DFT results

Calculations on a (100) film of BaAgSb (about 7 Å thick (on the ordered crystal's own axes), with Au for the outermost Ag) with HSE06 yield a density of states within about 0.2 eV of the Fermi level of 0.475 states/eV per atom.

With PBEsol, we obtain for Pd4Cu5 (Immm) a density of states within about 0.2 eV of the Fermi level of 0.532 states/eV per atom, a shear modulus (Hill average) of 58.91 GPa, a Young's modulus (Hill average) of 159.7 GPa, a Poisson's ratio (Hill average) of 0.355, a longitudinal speed of sound in a polycrystal of 4.957 km/s and a transverse speed of sound in a polycrystal of 2.350 km/s.

Calculations on a (11-20) slab of NiCu2Al (R3m) (film thickness 5.2 Å) with HISS yield a density of states within about 0.2 eV of the Fermi level of 0.349 states/eV per atom.

Calculations on Sc2Ag2C (R-3m) with HSEsol yield a density of states within about 0.2 eV of the Fermi level of 0.333 states/eV per atom.

With LDA, we obtain for the (10-10) surface of FeAl6Si2 (P-62m) (17.3 Å film) a density of states within about 0.2 eV of the Fermi level of 0.291 states/eV per atom.

With r2SCAN, we obtain for the (001) surface of Ti2NbSi6 (C222) (13.1 Å film) a density of states within about 0.2 eV of the Fermi level of 0.518 states/eV per atom.

Calculations on HfPo (Fm-3m) with r2SCAN yield a density of states within about 0.2 eV of the Fermi level of 1.039 states/eV per atom and a mean Fermi velocity of 5.387 10⁵ m/s.

With PBEsol, we obtain for ZrPd6Au2 (C2/m) a density of states within about 0.2 eV of the Fermi level of 0.443 states/eV per atom, a shear modulus (Hill average) of 67.46 GPa, a Young's modulus (Hill average) of 181.2 GPa, a Poisson's ratio (Hill average) of 0.343, a longitudinal speed of sound in a polycrystal of 4.606 km/s and a transverse speed of sound in a polycrystal of 2.253 km/s.

Calculations on a slab model of the (0001) surface of Mn2Ga2Si (about 10 Å thick, orientation given in the ordered crystal's axes, with lead in place of the outermost gallium) with WC yield a density of states within about 0.2 eV of the Fermi level of 0.536 states/eV per atom, a spin polarisation near the Fermi level of -0.56 % and a largest spin moment on one atom of 1.951 μB.

With PBEsol, we obtain for a (11-20) slab of TiMo2RuN4 (P-3m1) (film thickness 7.1 Å) (remark: doubtful: the average over energy may be far from the value at the Fermi level itself, and can even change the other way) a density of states within about 0.2 eV of the Fermi level of 0.655 states/eV per atom.

With r2SCAN, we obtain for a (110) slab of Cu4Al (I4/m) (film thickness 12.2 Å) a density of states within about 0.2 eV of the Fermi level of 0.304 states/eV per atom.

Calculations on the (001) surface of La2HfZrPt2 (Ibam) (7.0 Å film) with r²SCAN+SOC yield a density of states within about 0.2 eV of the Fermi level of 1.177 states/eV per atom.

Calculations on a slab model of the (100) surface of dicobalt nitride (approximately 8 Å thick, with Zn on the outermost Co sites) with PBEsol yield a density of states within about 0.2 eV of the Fermi level of 0.763 states/eV per atom, a spin polarisation near the Fermi level of 0.39 % and a largest spin moment on one atom of 0.150 μB.

Calculations on a freestanding sheet of ZrReS4 (C2/m) (1L) with r2SCAN yield a density of states within about 0.2 eV of the Fermi level of 0.421 states/eV per atom.

Calculations on a (10-10) slab of EuCdSn (P63mc) (film thickness 12.7 Å) with PBEsol (remark: doubtful) yield a density of states within about 0.2 eV of the Fermi level of 2.026 states/eV per atom.

Calculations on a (10-10) slab of Y3Ni2CuAl3 (P-62m) (film thickness 12.1 Å) with PBEsol yield a density of states within about 0.2 eV of the Fermi level of 0.782 states/eV per atom.

With HSE06, we obtain for a (11-20) slab of YSc2S3 (P-3m1) (film thickness 7.4 Å) a density of states within about 0.2 eV of the Fermi level of 0.377 states/eV per atom.

With r2SCAN, we obtain for the (100) surface of FeCoSn4 (I422) (9.5 Å film) a density of states within about 0.2 eV of the Fermi level of 0.554 states/eV per atom, a spin polarisation near the Fermi level of -19.67 % and a largest spin moment on one atom of 2.707 μB.

Calculations on a (111) slab of PdZn3 (Pm-3m) (film thickness 4.4 Å) with OFR2 (remark: doubtful) yield a density of states within about 0.2 eV of the Fermi level of 0.449 states/eV per atom.

With r2SCAN, we obtain for TaWMoSe6 (Cm) a density of states within about 0.2 eV of the Fermi level of 0.359 states/eV per atom.

Calculations on a (10-10) slab of hafnium nitride (P63/mmc) (film thickness 5.4 Å) with r2SCAN yield a density of states within about 0.2 eV of the Fermi level of 0.412 states/eV per atom.

With PBEsol, we obtain for the (110) surface of NbRhAl2 (P4/mmm) (4.1 Å film) a density of states within about 0.2 eV of the Fermi level of 0.448 states/eV per atom.

With TM, we obtain for a (010) slab of ordered La2Br2.5Cl0.5 (C2/m) (film thickness 6.0 Å) a density of states within about 0.2 eV of the Fermi level of 0.755 states/eV per atom.

Calculations on a (11-20) slab of ordered W0.75Mo0.25C (P-6m2) (film thickness 5.8 Å) with HSE06 yield a density of states within about 0.2 eV of the Fermi level of 0.445 states/eV per atom.